DFT results

With ωB97X-D3(BJ), we obtain for an intermediate of the gas-phase ligand exchange CoCp2 + Al(CH3)3 → Co(CH3)Cp + Al(CH3)2Cp (doublet, with both the old and the new bonds) a Co–C distance (bond broken in the reaction) of 2.21 Å, a MBO(Co–C) for the bond broken during the reaction of 0.97, an Al–C distance (bond broken in the reaction) of 2.13 Å, a MBO(Al–C) for the bond broken during the reaction of 0.53, a d(Co–C) for the bond formed by the reaction of 2.05 Å and a MBO(Co–C) for the bond formed during the reaction of 0.67.